## Cs2CuAuCl6 (I4/mmm)
DFT (PBEsol) results
remark: doubtful: two programs disagree under PBEsol
reflectivity R(λ = 589 nm): 8.900 %
k at 589 nm: 0.653

## WCoPt2 (Cmcm)
DFT (PBEsol) results
reflectivity R(λ = 589 nm): 62.53 %
real part of the complex refractive index at 589 nm: 4.767
k at 589 nm: 4.199
real part of the complex refractive index at 193 nm: 1.377
k at 193 nm: 2.258